Crystal; Space group; System; Theory; Share of Y d at the bottom of a free layer's empty states [%]
tetragonal YOBr; P4/nmm; orbitals: Br O Y; r2SCAN+D4; 39